Calculated properties

1. TiRu6Si5 [Cmmm], +0.5% uniaxial strain along [010]: r²SCAN distance from ruthenium to the furthest atom in its first coordination sphere 3.030 Å, mean strain normal to the load axis -0.154 %
2. orthorhombic Ru5Ir [Cmmm], at 12 GPa: r²SCAN distance from ruthenium to the furthest atom in its first coordination sphere 2.665 Å, ΔV/V -3.190 %